Simulation summary

PET-OMat-S (machine-learned potential) predicts that an As-on-S substitution (next to 3 Cr and 1 Ni) in Cr4NiGaS8 (I-4m2) (1 in 16) has a substitution energy of 1.53 eV.